Calculated properties

[rev-vdW-DF2] aminated monoclinic HfO2(001), with 3.8 bridging NH2 and 3.8 bridging OH per nm², band of the bend of OH bonded to two Hf (the lower in wavenumber of 2 such; 3 modes per cell) at the reacting site before the step N-H* + MoO2Cl2 → N-MoO2Cl* + HCl, 1.1 nm² cell (remark: such values missed their lab check in r2SCAN+rVV10): harmonic band position averaged over modes with intensities as weights = 840 cm^-1
[rev-vdW-DF2] amorphous SiO2 with 4.1 OH per nm², band of the bend of OH bonded to Si (the lower in wavenumber of 2 such; 2 modes per cell) at the reacting site before the step O-H* + O-HfBr3* → (O)2HfBr2* + HBr (earlier: HfBr4 binds at O-H and loses Br as HBr), 1.5 nm² cell (remark: such values missed their lab check in r2SCAN+rVV10; one small patch, and a learned potential made the glass): harmonic band position averaged over modes with intensities as weights = 853 cm^-1
[rev-vdW-DF2] Si(110) surface with all other sites capped by H, band of the rock of AsH2 bonded to Ge (mixed with the wag of AsH2 bonded to Ge; one mode per cell) at the reacting site after the step AsH3(g) → AsH2* + H* (at two bonded surface atoms (bare Ge and bare Ge)), simulation cell of 1.3 nm² (remark: the product may have lower forms): harmonic frequency = 593 cm^-1
[r²SCAN+rVV10] (0001) face of beta-Si₃N₄ carrying 6.0 NH₂ sites and 6.0 NH sites per nm², band of the antisymmetric Hf-N stretch of NH2 bonded to Hf (mixed with the motion of the slab's own bonds; the higher in wavenumber of 2 such; one mode per cell) at the reacting site after the step N-H* + N-Hf(NH2)3* → (N)2Hf(NH2)2* + NH3 (earlier: HfCl4 binds at N-H and loses Cl as HCl, then NH3 replaces the grafted group's Cl with NH2, releasing HCl (three times)), simulation cell of 1.5 nm² (remark: such values missed their lab check in r2SCAN+rVV10; the product may have lower forms; less sure, as it couples to atoms that were held): harmonic frequency = 557 cm^-1
[r²SCAN+rVV10] bare Mo(110), gain peak (mostly the bend of CH bonded to two C and O) in the infrared difference spectrum (after less before, reacting groups only, field normal to the surface, 20 cm-1 line width) of the step AlMe2(OiPr) → AlMe(OiPr)* + Me*, 1.1 nm² cell (remark: such values missed their lab check in r2SCAN+rVV10; the product may have lower forms): harmonic frequency = 1346 cm^-1
[PBEsol at r²SCAN's lattice] wurtzite GaN (P63mc), Ca on Ga's site next to interstitial Be, charge +1, C1 but nearly Cs symmetry, local vibrational mode: the 2nd highest of 9 found about its light atoms (remark: further local modes may be missing): harmonic vibrational frequency = 815 cm^-1
[PBEsol] a-InGaZnO₄ surface at a coverage of 6.9 OH/nm², band of the symmetric C-H stretch of CH3 bonded to Al (one mode per cell) at the reacting site before the step O-AlMe(OiPr)* + H2O → O-Al(OH)(OiPr)* + CH4 (earlier: AlMe2(OiPr) monomer binds at O-H and loses Me as CH4), simulation cell of 1.2 nm² (remark: such values missed their lab check in r2SCAN+rVV10; one small patch, and a learned potential made the glass): harmonic frequency = 2946 cm^-1
[rev-vdW-DF2] bare Rh(111) surface, band of the rock of CH3 bonded to N (the 2nd highest in wavenumber of 3 such; one mode per cell) at the reacting site after the step SiMe3(NMe2) → SiMe3* + NMe2*, simulation cell of 1.0 nm² (remark: such values missed their lab check in r2SCAN+rVV10; the product may have lower forms): harmonic frequency = 1080 cm^-1
[PBEsol at r²SCAN's lattice] cubic Y₂O₃, N at the O position paired with an O vacancy, charge -1, C1 symmetry, local vibrational mode: the only one (remark: its lab check passed, but had no case like this; may lie within the host's longitudinal optical band): harmonic vibrational frequency = 602 cm^-1
[PBEsol] Ru(0001), with a quarter layer of O in hcp hollows (2×2), band of the antisymmetric N-C stretch of CH3 bonded to N (mixed with the rock of CH3 bonded to N; the lower in wavenumber of 2 such; 2 modes per cell) at the reacting site after the step Ti(NMe2)4 → Ti(NMe2)3* + NMe2*, 1.0 nm² cell (remark: such values missed their lab check in r2SCAN+rVV10; the product may have lower forms): harmonic band position averaged over modes with intensities as weights = 1016 cm^-1